Computed values

Calculations on a parallel bilayer of WSe2 sliding from AbA BcB to AbA CaC stacking (under a vertical pressure of 4 GPa, sites lettered from the bottom, anions in capitals) with optB86b-vdW (remark: not checked against measurements; sensitive to the choice of valence shells) yield a γDW (shear, Frenkel-Kontorova) of 1.500 eV/nm, a tensile domain wall energy γDW from the Frenkel-Kontorova model of 2.344 eV/nm and a Frenkel–Kontorova soliton width for a tensile wall of 4.03 nm. With harmonic transition-state theory on rev-vdW-DF2, we obtain for the reaction CH3C(C)CC(CH)CH3* → CH3C(C)CH* + CH3CC* on Ru(10-11) (remark: this method missed its lab check on barriers) a log10 of the forward rate coefficient in s⁻¹ at 200 °C of 5.6, a log10 of the forward rate coefficient in s⁻¹ at 300 °C of 7.0, a log10 of the forward rate coefficient in s⁻¹ at 400 °C of 7.9 and a log10 of the site-normalized backward rate constant in s⁻¹ at unit coverages, 300 °C of 0.7. With ωB97M-V without VV10//ωB97X-D3(BJ), we obtain for gaseous MoH2F2 (name: difluorodihydridomolybdenum) (remark: a ground state's spin is unsure) a permanent electric dipole moment of 0.21 D. Calculations on a short-circuited TiN(111)/Al₀.₆₇Sc₀.₃₃N(0001)/TiN(111) capacitor with a wurtzite film and Ti-terminated electrodes (film thickness 8 cation planes, less abundant cation ordered in zigzag chains, rock-salt-structured TiN strained in-plane to match the film, atomically sharp interfaces, single-domain state) with r2SCAN+rVV10 (remark: not checked against measurements; the electrode is strained by up to 5.6%) yield an out-of-plane polarization at the film center normalized to the bulk value of 106 %. Calculations on the reaction C4H4N* + H2O → pyrrole + OH* at a full inhibitor layer of pyrrole (bound by pyrrole + OH* → C4H4N* + H2O; 3.3 per nm²) on amorphous HfO₂ surface with an OH density of 6.7 nm⁻² (1.19 nm² surface unit cell, gas-phase pressure of 10 Pa) with transition-state theory on rev-vdW-DF2//r2SCAN+rVV10 (remark: r2SCAN+rVV10 missed its lab check on layers' densities and losses; one patch of a glass that a learned potential made) yield an Arrhenius-form activation energy for release of the gaseous product from the surface at 250 °C of 0.65 eV and a base-10 logarithm of the product desorption rate constant in s⁻¹ at 250 °C of 10.3. With TASK, we obtain for near-interface V_O for SiO₂ on the polar c-plane faces of 4H-SiC (5.0 Å from interface 1 on the amorphous SiO₂ side, Si-face (0001) 4H-SiC/SiO₂ interface, bonded to 2 Si atoms) (remark: one site in one model; the same calculation in HSE06 missed its lab check) a Hubbard U of the defect level, U_eff, with q = +1 as the middle charge state of -0.45 eV. Calculations on interstitial Zr in monoclinic ZrO2 (P21/c) (charge +4, atom: Zr with 7 O at 1.98 to 2.47 Å and 1 Zr at 2.69 Å, part of the defect) with r2SCAN ΔSCF (remark: such values missed their lab check, which had only other elements) yield a binding-energy shift of the Zr 3d photoemission peak from its position in the defect-free material of 0.39 eV, an initial-state component of the zirconium 3d XPS chemical shift, referenced to the defect-free host of 0.52 eV and a final-state relaxation contribution to the Zr 3d BE shift from the perfect-lattice value of -0.13 eV. Calculations on MoF6 adsorbed on clean (001) surface of C54-TiSi₂ (1.57 nm² surface unit cell, gas-phase pressure of 10 Pa) with transition-state theory on rev-vdW-DF2//r2SCAN+rVV10 (remark: not checked against measurements; a lower, reacted state exists; includes a rearrangement of the surface; the adsorbed molecule has a nearly broken bond; the slab has a lower form) yield a log10 θeq of the intact molecule at 250 °C, neglecting reactions of 0.0.